compound, space group, system, functional, remark, result, expt.
LiInOTe, "Pmm2, No. 25", (001)-plane biaxial strain: -2.25%, r²SCAN, doubtful: it relaxed to a cell whose proportions differ from the given one's by over 8%, "density of states within about 0.2 eV of the Fermi level 0.207 states/eV per atom; mean Fermi velocity 4.477 10⁵ m/s; energy relative to the unstrained cell 2.596 meV/atom; mean in-plane stress, positive in tension -0.885 GPa", -
AgCuSn₂, "Pmma, No. 51", -, PBE, -, density of states within about 0.2 eV of the Fermi level 0.359 states/eV per atom, -
WP, P63mc, -, PBEsol, -, density of states within about 0.2 eV of the Fermi level 0.654 states/eV per atom; mean Fermi velocity 4.474 10⁵ m/s, -
Cu6GaBi, P-6m2, +0.5% biaxial strain in the (0001) plane, AM05, -, density of states within about 0.2 eV of the Fermi level 0.302 states/eV per atom, -
Hf2SiC3, Cm, on the lattice of Ge2SiC3, PW91, -, density of states within about 0.2 eV of the Fermi level 0.549 states/eV per atom, -
ordered VSe₀.₅Te₁.₅, "P3m1, No. 156", -, rev-vdW-DF2, -, density of states within about 0.2 eV of the Fermi level 0.478 states/eV per atom; spin polarisation near the Fermi level -26.56 %; largest spin moment on one atom 0.866 μB, -
La₂In, "P6₃/mmc, No. 194", (0001)-plane biaxial strain: +3%, PBE, -, density of states within about 0.2 eV of the Fermi level 1.661 states/eV per atom, -
PdNiSi₂, "Pmn2₁, No. 31", +1.8% shear deformation between [001] and [100], PBE, -, density of states within about 0.2 eV of the Fermi level 0.309 states/eV per atom; energy relative to the unstrained cell 1.220 meV/atom; shear stress 1.591 GPa, -
Nb7V, P2/m, "+2.4% uniaxial strain along [010], other dimensions held", PBEsol, -, "density of states within about 0.2 eV of the Fermi level 1.532 states/eV per atom; energy relative to the unstrained cell 5.939 meV/atom; uniaxial stress, positive in tension 4.871 GPa", -
fcc Ti, -, -, PBEsol, -, density of states within about 0.2 eV of the Fermi level 1.647 states/eV per atom; mean Fermi velocity 3.575 10⁵ m/s; shear modulus (Hill average) 37.25 GPa; Young's modulus (Hill average) 100.8 GPa; energy relative to the P6/mmm structure 69.73 meV/atom; Poisson's ratio (Hill average) 0.353, "Ti (P63/mmc): shear modulus = 43 GPa (approximate); Ti (hcp, P63/mmc): Young's modulus = 116 GPa (293 K); Ti (α hcp, P63/mmc): Poisson's ratio = 0.32"
CsLaAl₂Ge₂, "Pmm2, No. 25", -, LDA, -, density of states within about 0.2 eV of the Fermi level 0.638 states/eV per atom, -
TaTiRu2, P4/mmm, -, PW91, -, density of states within about 0.2 eV of the Fermi level 0.836 states/eV per atom; mean Fermi velocity 3.071 10⁵ m/s, -
NaLiSn₄As₄, "P2/m, No. 10", (001)-plane biaxial strain: +1.6%, r²SCAN, -, "density of states within about 0.2 eV of the Fermi level 0.307 states/eV per atom; energy relative to the unstrained cell 4.329 meV/atom; mean in-plane stress, positive in tension 1.606 GPa", -
Sn₂C, "Imma, No. 74", cell parameters taken from Ge₂C, PBEsol, -, density of states within about 0.2 eV of the Fermi level 0.393 states/eV per atom, -
L10 TiRh, -, (110)-plane biaxial strain: -3%, PBE, -, "density of states within about 0.2 eV of the Fermi level 1.261 states/eV per atom; mean Fermi velocity 3.500 10⁵ m/s; energy relative to the unstrained cell 21.35 meV/atom; mean in-plane stress, positive in tension -7.774 GPa", -
Ti₂Mo₂CN, "Cmmm, No. 65", -, rSCAN, -, density of states within about 0.2 eV of the Fermi level 0.680 states/eV per atom, -
RuCoNiSi₆, "P3m1, No. 156", (0001)-plane biaxial strain: +3%, PBE, -, density of states within about 0.2 eV of the Fermi level 0.388 states/eV per atom, -
eta-Hf₃N₂, -, -, RPBE, -, density of states within about 0.2 eV of the Fermi level 0.292 states/eV per atom, -
MoIr, P-6m2, -, PBE, -, density of states within about 0.2 eV of the Fermi level 0.784 states/eV per atom; mean Fermi velocity 5.781 10⁵ m/s, -
Ti₉Nb, "P6̄m2, No. 187", -, WC, -, density of states within about 0.2 eV of the Fermi level 1.285 states/eV per atom, -
MnZnTe₂, "R3m, No. 160", -, PBEsol, not the ground state, density of states within about 0.2 eV of the Fermi level 0.292 states/eV per atom; mean Fermi velocity 2.258 10⁵ m/s; spin polarisation near the Fermi level -37.77 %; largest spin moment on one atom 4.035 μB, -
InGa₂Bi₃, "P3m1, No. 156", (0001)-plane biaxial strain: -1.6%, PBEsol+D3, -, density of states within about 0.2 eV of the Fermi level 0.116 states/eV per atom, -
HgAl₅, "P2/m, No. 10", -, LDA (VWN), "doubtful: the k-mesh, or the interpolation on it, may be too coarse", density of states within about 0.2 eV of the Fermi level 0.386 states/eV per atom, -
FePd₃PtNi₃, "P4̄m2, No. 115", -, PBEsol, -, density of states within about 0.2 eV of the Fermi level 1.082 states/eV per atom; spin polarisation near the Fermi level -53.40 %; largest spin moment on one atom 3.000 μB, -
TaNb2TiN4, R3m, on the lattice of TaNb2VN4, LAK, -, density of states within about 0.2 eV of the Fermi level 0.423 states/eV per atom, -
In₃O₄Br, "P4/mmm, No. 123", at 8 gigapascals, PBEsol, doubtful, density of states within about 0.2 eV of the Fermi level 0.205 states/eV per atom, -
SnSi3, Pmma, +1.5% uniaxial strain along [010], WC, "doubtful: the k-mesh, or the interpolation on it, may be too coarse", density of states within about 0.2 eV of the Fermi level 0.169 states/eV per atom, -
ordered HgTe₀.₅S₀.₅, "Fmmm, No. 69", -, r²SCAN, -, density of states within about 0.2 eV of the Fermi level 0.444 states/eV per atom, -
SrCd3O4, Pm-3m, on the lattice of SrEu3O4, PBEsol, doubtful, density of states within about 0.2 eV of the Fermi level 0.049 states/eV per atom, -
CoAgAl₂, "P4/mmm, No. 123", -, r²SCAN+rVV10, -, density of states within about 0.2 eV of the Fermi level 0.229 states/eV per atom; mean Fermi velocity 8.807 10⁵ m/s; spin polarisation near the Fermi level 19.14 %; largest spin moment on one atom 0.782 μB, -
HfNi2Si2, I4/mmm, +1% uniaxial strain along [001], RPBE, -, "density of states within about 0.2 eV of the Fermi level 0.563 states/eV per atom; energy relative to the unstrained cell 0.919 meV/atom; uniaxial stress, positive in tension 1.622 GPa", -
InGa₂PBi₂, "I4̄m2, No. 119", -, PBEsol, -, density of states within about 0.2 eV of the Fermi level 0.158 states/eV per atom, -